crystal, space group, system, method, remark, mean atomic volume [Å3/atom]
In2AlAsSb2, I-4m2, +4.5% biaxial strain in the (001) plane, DFT-PBEsol, -, 32
Zn2Ca3P4, No. 12, -, GAM, -, 21
PbMn3, No. 221, -, HISS, not the ground state, 21
BiAgSrBa, No. 216, 6 GPa, PBEsol+D3, -, 29
orthorhombic SnCsBr3, No. 62, -, AM05, -, 38
B2Al3P2As3, No. 160, -, PET-MAD-S 1.6 (machine-learned potential), -, 18
YCa3, No. 221, -, DFT-PBEsol, -, 38
Pt2CoTi3Ge3, No. 155, -, DFT-HSE06, -, 15